DFT results

With PBEsol+U, of the electrons alone, at long wavelengths, we obtain for monoclinic Nb₃Cr₂AlO₁₂ [P2/c] a RI of 2.473 and a linear birefringence of 0.138.